Computed values

crystal; system; theory; remark; result
bare Ru(10-10) surface; "reaction [C6H5N]H* + Hf(NMe2)4 → [C6H5N]Hf(NMe2)3* + HNMe2 (Hf(NMe2)4 = tetrakis(dimethylamido)hafnium) at a full inhibitor layer of aniline (bound by aniline → C6H6N* + ½ H2; 3.3 per nm²), 0.92 nm² cell, gas at 10 Pa"; transition-state theory on optB88-vdW//r2SCAN+rVV10; "not checked against measurements; its electronic state is in doubt; r2SCAN+rVV10's magnetism here may be an artefact; with estimated vibrations"; "log10 of the reverse rate constant in s⁻¹ (250 °C) 7.3; log10 of the reaction probability per collision (250 °C) -13.0"
amorphous SiO₂ with 4.1 OH per 100 Å² of surface; "reaction O-[C10H23Si]* + HfCp(NMe2)3 → O-Hf(C5H5)(NMe2)2* + [C10H23Si]NMe2 (HfCp(NMe2)3 = (cyclopentadienyl)tris(dimethylamido)hafnium) at a full inhibitor layer of (dimethylamino)dimethyl(octyl)silane (bound by SiMe2(nOct)(NMe2) + H* → SiC10H23* + C2H7N; 2.8 per nm²), 1.45 nm² cell, gas at 10 Pa"; transition-state theory on HSE06-D3(BJ)//r2SCAN+rVV10; "not checked against measurements; a higher saddle may lie on the way; a spectator ligand has slipped on or left its metal; an unconfirmed saddle; one patch of a glass that a learned potential made; the slab has a lower form; with estimated vibrations"; log10 of the reverse rate constant in s⁻¹ (250 °C) 8.4
pristine TiN(100); reaction Cu(dmap)2 → Cu(dmap)* + dmap* (Cu(dmap)2 = bis(1-dimethylamino-2-propoxo)copper), 1.78 nm² cell, gas at 10 Pa; transition-state theory on r2SCAN+rVV10; "this method missed its lab check on sticking probabilities; a higher saddle may lie on the way; a lower path may exist; a structure isn't fully relaxed"; log10 of the reverse rate constant in s⁻¹ (250 °C) 7.9
θ-TaN(0001) slab with a complete layer of NH sitting where the next N atoms would be; reaction N-H* + MoO2Cl2 → N-MoO2Cl* + HCl, 0.89 nm² cell, gas at 10 Pa; transition-state theory on optB88-vdW//r2SCAN+rVV10; "r2SCAN+rVV10 missed its lab check on sticking probabilities; a structure isn't fully relaxed; its electronic state is in doubt; with estimated vibrations"; log10 of the reverse rate constant in s⁻¹ (250 °C) -1.4